Calculated properties

## BaMgF2Br2 [Cm], in the unit cell of BaMgF2Cl2
RPBE results
remark: doubtful
harmonic mean of the directional hole effective masses: 1.108 m0

## WMo2S6 [P3m1], uniaxial [11-20] strain of +2%
PBE+D3(BJ) results
harmonic mean of the directional hole effective masses: 0.639 m0
energy relative to the unstrained structure: 4.391 meV atom⁻¹
σ (uniaxial, tension positive): 4.117 GPa

## LuGaAl2O6 [R3], (10-10)-plane biaxial strain: +2.4%, cell clamped out of plane
DFT (PBE) results
remark: doubtful
harmonic mean of the directional hole effective masses: 3.284 m0

## theta-alumina [C2/m], +4.5% shear deformation between [010] and [100]
DFT (LDA) results
remark: doubtful
harmonic mean of the directional hole effective masses: 4.036 m0

## Al2NP [P-6m2]
PBE+D3(BJ) results
harmonic mean of the directional hole effective masses: 1.197 m0

## SnSiO4 [P63]
DFT (PBE) results
harmonic mean of the directional hole effective masses: 2.726 m0

## Al4AsSb3 [I-42m], -2.4% biaxial strain in the (001) plane
DFT (PBEsol) results
harmonic mean of the directional hole effective masses: 0.189 m0
energy relative to the unstrained structure: 9.032 meV atom⁻¹
avg. in-plane stress (+ = tension): -2.217 GPa

## Ga3Se2S, free-standing 2D crystal
DFT (PBE) results
remark: doubtful
harmonic mean of the directional hole effective masses: 8.880 m0

## Al4TeSe2S [R3m]
PBE+D3(BJ) results
harmonic mean of the directional hole effective masses: 0.311 m0

## LiAgCl2 [R-3m]
r2SCAN+D3(BJ) results
harmonic mean of the directional hole effective masses: 1.012 m0

## Pb2ZnF6 [I4/mmm], at 7.5 GPa
r2SCAN+rVV10 results
harmonic mean of the directional hole effective masses: 1.150 m0

## Ca3WO6 [P21/c], +1.6% biaxial strain in the (001) plane, other dimensions held
DFT (PBE) results
remark: doubtful
harmonic mean of the directional hole effective masses: 4.085 m0
energy relative to the unstrained structure: 5.536 meV atom⁻¹

## La2PbS4 [I-42d], -2.4% biaxial strain in the (110) plane
SCAN results
harmonic mean of the directional hole effective masses: 0.780 m0

## cubic perovskite cesium cadmium fluoride, (001)-plane biaxial strain: -2.4%
DFT (PBE) results
remark: doubtful
harmonic mean of the directional hole effective masses: 0.985 m0

## ordered Hf0.75Zr0.25O2 [P1], in the unit cell of ZrTi3O8
DFT (PBE) results
harmonic mean of the directional hole effective masses: 1.806 m0

## BaSiN2 [R3m]
rSCAN results
harmonic mean of the directional hole effective masses: 1.727 m0

## willemite-II silicon nitride, +3.38% shear deformation between [001] and [110]
DFT (LDA) results
remark: doubtful
harmonic mean of the directional hole effective masses: 1.197 m0

## tin dioxide, free-standing 2D crystal, uniaxial strain εyy = -1%, y in-plane and ⊥ shortest lattice vector
DFT (PBE) results
remark: doubtful
harmonic mean of the directional hole effective masses: 3.735 m0

## tetragonal copper(I) tetraiodomercurate(II), (100)-plane biaxial strain: +1.2%
DFT (PBEsol) results
harmonic mean of the directional hole effective masses: 0.368 m0
energy relative to the unstrained structure: 0.535 meV atom⁻¹
avg. in-plane stress (+ = tension): 0.251 GPa

## PbHg4S5 [Imm2], (100)-plane biaxial strain: -1%
DFT (PBE) results
harmonic mean of the directional hole effective masses: 1.710 m0
energy relative to the unstrained structure: 1.166 meV atom⁻¹
avg. in-plane stress (+ = tension): -0.645 GPa

## MgSiO3 [Cm], at 10 GPa
DFT (PBEsol) results
remark: doubtful
harmonic mean of the directional hole effective masses: 1.575 m0

## MgIn2TiS6 [R3]
DFT (PBEsol) results
harmonic mean of the directional hole effective masses: 2.216 m0

## Sc2CH2 [I-4m2]
DFT (r2SCAN) results
harmonic mean of the directional hole effective masses: 0.612 m0

## germanium dioxide [C222_1], (001)-plane biaxial strain: -1%
DFT (PBE) results
remark: doubtful
harmonic mean of the directional hole effective masses: 3.835 m0

## GeSi2N4 [P2_1/m], (001)-plane biaxial strain: -1.5%
DFT (PBEsol) results
remark: doubtful
harmonic mean of the directional hole effective masses: 1.320 m0
energy relative to the unstrained structure: 6.781 meV atom⁻¹

## GeSi7C8 [P3m1], -1.5% uniaxial strain along [0001]
DFT (r2SCAN) results
harmonic mean of the directional hole effective masses: 0.631 m0

## HfZr2SiO8 [Cm]
DFT (r2SCAN) results
remark: doubtful
harmonic mean of the directional hole effective masses: 5.558 m0

## Sr2HfGeO6 [Fm-3m]
WC results
remark: doubtful
harmonic mean of the directional hole effective masses: 1.189 m0

## Ba3Ti2SnO9 [Cm]
mBJ results
remark: doubtful
harmonic mean of the directional hole effective masses: 1.465 m0

## Cd3Zn2S3Se2 [Cm], +2.25% [001] uniaxial strain, lateral dimensions fixed
DFT (PBEsol) results
harmonic mean of the directional hole effective masses: 0.242 m0
energy relative to the unstrained structure: 3.493 meV atom⁻¹
σ (uniaxial, tension positive): 2.352 GPa

## alpha-bismuth triborate
DFT (PBEsol) results
harmonic mean of the directional hole effective masses: 1.642 m0

## cotunnite hafnium oxide [Pnma], at 3 GPa
DFT (PBEsol) results
harmonic mean of the directional hole effective masses: 0.999 m0